First-principles data

crystal, space group, system, theory, remark, result
PtCu2Zn, P4/mmm, "(111) surface plane, PtCu2Zn-terminated, with PtCu2Zn beneath", r2SCAN, -, "surface relaxation Δz of the outer Pt atoms (relative to the slab center, outward positive) -0.09 Å; surface relaxation Δz of the outer Cu atoms (relative to the slab center, outward positive) -0.02 Å; surface relaxation Δz of the outer Zn atoms (relative to the slab center, outward positive) 0.07 Å"
3C-carborundum, -, "diffusion of Si-site As via Si vacancies, neutral charge state, unpaired electrons: 1", RPA+ on r²SCAN's orbitals, The program warned of lost_moment; this method missed its lab check, three-dimensional diffusion barrier 4.91 eV
Ge0.367Sn0.633, Fd-3m, configurationally random alloy, HSE06, -, theoretical E_gap 0.00 eV
niobium monohydride (NbH), Cccm, "(111) surface plane, H-terminated, with 2 Nb beneath", r2SCAN, -, specific surface energy 2.02 J m-2
La3AgSiSe7, P63, "F incorporated on the Se sublattice (F_Se), site 2b at 1/3 2/3 0.24", HSE06, -, transition level (-/+) above E_v 1.97 eV; transition level (-/+) below E_c 0.39 eV
Gd2ZnO4, C2/m, "(100) surface plane, O-terminated, with O and Gd beneath", r2SCAN, -, local magnetic moment of the topmost Gd atoms 6.83 Bohr magnetons
Tb3InS6, Pnnm, "(010) surface plane, terminated by half a layer of In, with S beneath", r2SCAN, 4f levels left out, theoretical band gap energy at the crystal face 0.84 eV
CuBSeS, Cc, "(221) surface plane, CuS-terminated, with CuB2SeS beneath, from the bulk band edges", r2SCAN, -, VBM depth below vacuum 5.14 eV